At the r2SCAN+rVV10 level, USe₂Cl₂ in C2/m shows a conduction-band mass along the layers of 14 m_0, an n-type DOS effective mass of 12 m_0, an effective conduction band density of states (300 K) of 1e+21 per cm³, an energy separation to the next conduction band of the same spin of 0.00 eV, a m*_DOS,h of 33 m_0 and an effective valence band density of states (300 K) of 4.7e+21 per cm³.
According to r2SCAN+rVV10, Li₃N₁₂H₃₆AsSe₄ in I4̄3m has a formation energy of -0.46 eV per atom.
At the r2SCAN level, TiRh₃Na₃S₈ in R3̄m shows a volume per atom of 18.8 Å^3/atom.
At the r2SCAN level, Nb4Zn5 in I4/mmm shows an unscreened Drude ħω_p of 3.92 eV, a lowest unscreened intraband plasma energy over electric-field directions of 2.81 eV, a lowest plasmon energy of 17.12 eV, a solar absorptance at zero transmittance of 43 %, a luminous transmittance T_lum for a 10 nm thin film of 22 % and a width of the energy range where the principal components of Re ε differ in sign of 0.00 eV.
At the r2SCAN level, Cu₅RuSc₆ in Cmmm shows an interband contribution to ε_2 at 0.5 eV of 73, an interband contribution to ε_2 at 0.75 eV of 28, an interband contribution to ε_2 at 1 eV of 13, an interband contribution to ε_2 at 1.25 eV of 8.3, an interband contribution to ε_2 at 1.5 eV of 6.6 and an interband contribution to ε_2 at 2 eV of 11.
At the HSE06 level, SrLi₂SiO₄ in P3₁21 shows a calculated minimum direct band gap of 6.68 eV and a calculated E_gap with SO coupling of 6.47 eV.
At the r2SCAN level, Ga₂PtSrGe in Imm2 shows a NN Pt–Ga separation of 2.56 Å, a first-neighbor distance r(Ga–Ga) of 2.57 Å, a NN Ga–Ge separation of 2.57 Å and a NN Sr–Ge separation of 3.30 Å.
According to r2SCAN, IrLaSi₂ in R3̄m has a volume per atom of 19.4 Å^3/atom.
At the r2SCAN level, Mg₅Sr in P6/mmm shows an elastic stiffness constant C11 of 55.6 GPa, an elastic stiffness constant C12 of 21.1 GPa, an elastic stiffness constant C13 of 13.7 GPa, an elastic stiffness constant C33 of 74.6 GPa and an elastic stiffness constant C44 of 24.9 GPa.
According to r2SCAN+U, NaCoPuCl6 in P-31c has a calculated minimum direct band gap of 1.90 eV and a calculated E_gap with SO coupling of 1.67 eV.
According to r2SCAN, Sn₄PtPd₃Ba₂ in P4̄m2 has a PDOS(E_F) of barium 5d orbitals per eV per atom of Ba of 0.52, a PDOS(E_F) of palladium 4d orbitals per eV per atom of Pd of 0.26, a PDOS(E_F) of platinum 5d orbitals per eV per atom of Pt of 0.36, a PDOS(E_F) of tin 5s orbitals per eV per atom of Sn of 0.054 and a PDOS(E_F) of tin 5p orbitals per eV per atom of Sn of 0.61.
At the r2SCAN level, Zr6AuBi in Pm-3 shows a Bader partial charge averaged over Zr sites of 0.65 e, a Bader partial charge averaged over Au sites of -2.34 e and a Bader partial charge averaged over Bi sites of -1.55 e.
According to r2SCAN+rVV10, ordered Rb₀.₅Na₀.₅GeAs in P3m1 has a Bader partial charge averaged over Rb sites of 0.71 e, a Bader partial charge averaged over Na sites of 0.83 e, a Bader partial charge averaged over Ge sites of 0.02 e and a Bader partial charge averaged over As sites of -0.79 e.
According to r2SCAN, BaMgPtZn2 in Imm2 has a NN Pt–Zn separation of 2.63 Å, a NN Mg–Pt separation of 2.66 Å and a NN Ba–Pt separation of 3.36 Å.
At the r2SCAN level, MoLuO₄Br in P1̄ shows a number of 2p electrons per oxygen atom in filled states of 4.7, a VBM-referenced center of mass of the occupied O 2p partial DOS of -3.77 eV, a number of 4p electrons per bromine atom in filled states of 5.4 and a VBM-referenced center of mass of the occupied Br 4p partial DOS of -1.32 eV.
At the r2SCAN shifted to the HSE06 gap + SOC level, Np₃Tl₂LiO₁₂ in R3̄m shows a long-wavelength refractive index of 2.19, an ion-clamped dielectric constant of 4.79, a 589 nm refractive index of 2.35, an optical anisotropy Δn in the long-wavelength limit of 0.135, an optical anisotropy Δn (589 nm) of 0.265 and a photon energy hν at the 1 per micron onset of direct absorption of 2.51 eV.
At the r2SCAN level, Rh₅Ni₄ in I4/mmm shows a magnetization M of 0.85 μB per atom.
At the r2SCAN+rVV10 level, C₁₇H₁₄Cu₂I₂NP in P1̄ shows a NN H–C separation of 1.08 Å, a NN N–C separation of 1.34 Å, a first-neighbor distance r(C–C) of 1.38 Å, a NN C–P separation of 1.82 Å, a NN N–Cu separation of 1.96 Å and a NN Cu–P separation of 2.20 Å.
According to r2SCAN, CaPdAl3 in I4mm has a width of the energy range where the principal components of Re ε differ in sign of 0.00 eV and a mean imaginary part of the interband dielectric function from 800 to 2500 nm of 31.
According to r2SCAN, InNb₂Ta in P4/mmm has a maximum ρλ over the transport axes of 26.3 ×10⁻¹⁶ Ω m².
According to HSE06, Sr₂P₇Br in P2₁3 has a calculated band gap of 2.83 eV.
According to r2SCAN, Zn₂Au₂Pd₅ in C2/m has a calculated E_gap with SO coupling of 0.00 eV.
According to r2SCAN+rVV10, C₉H₁₅NO₇ in Cc has a number of 2p electrons per nitrogen atom in filled states of 3.6 and a VBM-referenced center of mass of the occupied N 2p partial DOS of -7.45 eV.
At the r2SCAN level, Ta₄Ge₂C in Pbam shows an EFG tensor eigenvalue V_zz for Ge of -9.05 ×10²¹ V/m², a Ge-site field-gradient asymmetry parameter of 0.34, a magnitude of the Ge quadrupole coupling constant of 42.9 MHz, a maximum germanium nuclear quadrupole resonance (NQR) frequency of 7.09 MHz, an EFG tensor eigenvalue V_zz for C of -0.32 ×10²¹ V/m² and a C-site field-gradient asymmetry parameter of 0.31.